K2SbF5 in Cmcm | HSE06 hybrid DFT | calculated smallest direct band-gap energy Eg,dir 6.24 eV
Cs2AgCl4 in No. 64 | HSEsol | calculated smallest direct band-gap energy Eg,dir 1.35 eV | calculated density 3.77 g/cm^3 | energy relative to competing phases -4 meV per atom